{"formula": "(101̄3) AlRe₃HfSc surface", "sg": "P6₃mc", "xc": "PBEsol", "surface energy per unit area [J/m^2]": 2.7}
{"formula": "W₃Zn₃O₈", "sg": "R3̄m", "xc": "HSE06", "calculated direct band gap [eV]": 2.33, "calculated electronic band gap Eg with SOC included [eV]": 2.02}